Calculated properties

We ran transition-state theory on optB88-vdW//r2SCAN+rVV10 on the reaction O-H* + Ru(acac)3 → O-Ru(acac)2* + Hacac (Ru(acac)3 = tris(acetylacetonato)ruthenium) at a full inhibitor layer of bis(dimethylamino)dimethylsilane (bound by SiMe2(NMe2)2 + H* → SiC4H12N* + C2H7N; 2.1 per nm²) on amorphous SiO2 with 4.1 OH per nm² (1.45 nm² cell, gas at 10 Pa) (remark: not checked against measurements; crowded by its periodic images; one patch of a glass that a learned potential made; the slab has a lower form; with estimated vibrations) and found that its E<sub>a</sub>(from adsorbed state, 250 °C) in the Arrhenius rate law is 3.08 eV and its decadic logarithm of the rate coefficient in s⁻¹ for reaction out of the adsorbed state at 250 °C is -19.2.